DFT results

We ran DFT-HSE06 on Mg_Hf defect near the interface between amorphous HfO2 and the amorphous SiO2 beneath it (within a-SiO2, 0.2 Å beyond interface 2, first shell of 7 O) (remark: one site in one model; a metastable level; not converged with the cell's size; this method missed its lab check; includes rebonding) and found that its vertical defect level above the valence band edge of amorphous HfO2, charge state -1 to -2 is 2.78 eV, its Franck-Condon relaxation energy in charge state -2 after the vertical transition from -1 is 1.93 eV and its 1D configuration coordinate offset ΔQ, charge states -1/-2 is 15.5 amu^½ Å.